First-principles data

crystal, case, method, lowest Wiberg bond index (WBI) among the La–carboxyl O bonds, WBI_max for La–O(carboxyl), smallest Wiberg bond order among the La–OH2 bonds, largest La–O(water) Wiberg bond index
aqueous-phase [La(C₂HO₄)(H₂O)₇]2+, "capped square antiprismatic, singlet, ligand bound by 2 carboxyl O, protonated at carboxyl O; ligand, in any protonation state: oxalate", ωB97M-V/SMD//B3LYP-D4 with no outer waters, 0.21, 0.30, 0.24, 0.25